crystal  space group  case  method  remark  result
Mg3HgTe4  P-43m  at 2 GPa  r2SCAN  without LO-TO splitting  highest-frequency Γ mode without LO–TO splitting 282 cm^-1
ordered In0.25Ga0.75P  P3m1  on the lattice of InGa3As4  rSCAN  -  theoretical Eg 0.78 eV
Sn2V6O  P-3m1  -  PBEsol  -  formation energy -0.56 eV atom⁻¹
ZnCoBa2O2Se2  P3m1  -  HLE17  not the ground state  largest on-site spin moment 2.449 Bohr magnetons
AlAg2BSe4  I-4  -  PBEsol  -  conduction-band effective mass 0.13 m_0
ScZn3GaSe6  R3m  -  HSE06  -  theoretical Eg 0.30 eV
Ga2SeI4  I4/mmm  -  HSE06  -  theoretical lowest direct band-gap energy E_dir 2.052 eV
In5ScN6  P3m1  -  PET-MAD-S 1.6 (machine-learned potential)  -  wavenumber of the lowest-lying optical phonon at the Brillouin zone centre (negative if imaginary) 48.78 cm^-1; isotropic average of the lattice thermal conductivity tensor at 300 K 54.26 W/m·K; 300 K lattice thermal conductivity (LTC) transverse to the c axis 65.31 W/m·K; c-axis phonon thermal conductivity κph at T = 300 K 32.17 W/m·K; average κL at 300 K (isotopically pure) 54.64 W/m·K